DFT results

Task: estimate the DFT-HSE06 result for monoclinic titanium vanadium oxide TiVO4 [#12].
Answer: formation energy per atom -2.92 eV per atom